DD-RSH-CAM gives a boron-on-gallium substitution in monoclinic Al7GaN8 (#8) (ordered alloy) a distance from the B atom to its nearest neighbour, N (charge +2) of 1.50 Å, a displacement of the B atom from the lattice site (charge +2) of 0.36 Å, a distance from the B atom to its nearest neighbour, N (charge 0) of 1.66 Å and a displacement of the B atom from the lattice site (charge 0) of 0.02 Å.
r²SCAN predicts that B on Ta's site in Ta3N5 (Cmcm) (on the 8f site with 6 N neighbours at a mean 2.09 Å) has a distance from the B atom to its nearest neighbour, N (charge +4) of 1.45 Å, a displacement of the B atom from the lattice site (charge +4) of 1.05 Å, a distance from the B atom to its nearest neighbour, N (charge -2) of 1.47 Å and a displacement of the B atom from the lattice site (charge -2) of 1.03 Å.